DFT results

| Crystal | Symmetry | System | Theory | Remark | Result |
|---|---|---|---|---|---|
| rosiaite-type PbSb2O6 | - | - | r²SCAN | - | second-order elastic constant C44 41.26 GPa; ν_VRH 0.304; polycrystalline longitudinal sound velocity 5.011 km/s; S-wave velocity of the polycrystalline material 2.660 km/s; Debye temperature from elastic constants 361.2 K |
| Mg2OS | No. 59 | neutral S_i defect, supercell size: 32 atoms | r²SCAN | - | max. displacement of host atoms 0.814 Å |
| Mn2AlSi | No. 139 | - | PBEsol+SOC | - | net magnetic moment μ 1.05 μB/atom |
| Co3NiSiGe | No. 31 | - | HSE06 | doubtful: it includes the strain energy of another functional's geometry | heat of formation -0.24 eV atom⁻¹ |
| La2YSb2 | No. 127 | - | PBEsol | - | lattice parameter a 8.316 Å; lattice constant c 4.381 Å; ρ 6.690 g cm⁻³; mean distance to the closest neighbouring atom 3.171 Å; closest atom–atom distance 3.166 Å |
| HgSbTeI(010) slab | No. 8 | film 10.6 angstroms in thickness | HISS | - | electron affinity (EA) 3.87 eV |
| BaLaNi2As2 | P-3m1 | Sn substituting for As, 1 in 8 | r²SCAN | - | density of states within about 0.4 eV of the Fermi energy 0.677 states/eV per atom |
| Ba2TiFeO6 | Fm-3m | Mo substituting for Ti, 1 in 4 | PBEsol | - | density of states within about 0.4 eV of the Fermi energy 0.270 states/eV per atom; spin polarization near the Fermi level 7.45 %; total spin moment per cell 16.58 Bohr magnetons; maximum local spin moment 3.314 Bohr magnetons |
| Nb4BSi | P4/mcc | (101) surface, 5.7 Å film | MACE-MPA-0 (machine-learned potential) | - | γ_surf 2.44 J m-2 |
| LuAgSn | No. 189 | Au_Ag defect, 11.1% Au-doped | r²SCAN+SOC | - | density of states within about 0.4 eV of the Fermi energy 0.159 states/eV per atom |
| CuIn2Se3Cl(010) slab | No. 8 | film 6.1 angstroms in thickness | r²SCAN+D3(BJ)-ATM | - | electron affinity (EA) 4.44 eV |
| Ba2AgIn2 | C2/m | Cd substituting for In (3-fold site), 1 in 12 | HSE06 | - | density of states within about 0.4 eV of the Fermi energy 0.469 states/eV per atom |
| MnFe4Ni15 | P4/mmm | - | r²SCAN | - | density of states within about 0.4 eV of the Fermi energy 0.570 states/eV per atom; spin polarization near the Fermi level -47.86 %; maximum local spin moment 3.651 Bohr magnetons |
| FeCo8Ni3(10-10) slab | No. 162 | film 3.7 angstroms in thickness | optB88-vdW | - | net magnetic moment μ 1.59 μB/atom |
| ZnAl(100) slab | No. 129 | film 9.8 angstroms in thickness | PBEsol | doubtful | work function φ 4.18 eV |
| Sb2SeTe2 | No. 2 | two-dimensional crystal, layer number N = 1 | MGGAC | - | ionization potential 5.40 eV |
| BeZnS2(100) slab | No. 33 | film 9.3 angstroms in thickness | SCAN+rVV10 | - | electron affinity (EA) 2.86 eV |
| BaSe2S | No. 113 | - | HSE06 | - | calculated band gap Eg 1.99 eV |
| CrNbCN | P4/mmm | - | PBEsol+DMFT | - | largest local d moment surviving at long times in the paramagnet 2.379 Bohr magnetons; maximum instantaneous local moment of a d shell 2.822 Bohr magnetons |
| Ba2TlPCl2(11-20) slab | No. 187 | film 4.4 angstroms in thickness | PBE0@PBE | - | calculated band gap Eg 1.83 eV |
| Y5GaAl4(110) slab | No. 123 | film 5.0 angstroms in thickness | r²SCAN+SOC | doubtful: it includes the strain energy of another functional's geometry | γ_surf 1.11 J m-2 |
| HgAsP | R3m | (11-20) surface, 10.2 Å film | HSE06 | - | calculated smallest direct gap 0.604 eV |
| RbNa4I5 | No. 12 | - | HSE03 | - | calculated band gap Eg 4.32 eV |
| Ta8Ni | No. 139 | - | BEEF-vdW | - | density of states within about 0.2 eV of the Fermi energy 0.874 states/eV per atom |